First-principles data

LDA predicts that monoclinic SnGe3Si2N8 (Pm, No. 6) (+1% biaxial strain in the (001) plane) has a hole effective mass m_h* harmonically averaged over directions of 1.822 m_0, a strain energy E_s of 2.094 meV atom⁻¹ and an avg. in-plane stress (+ = tension) of 2.814 GPa.
r2SCAN gives In8TeSeS6 (Cm) (-0.5% biaxial strain in the (010) plane) a hole effective mass m_h* harmonically averaged over directions of 0.854 m_0.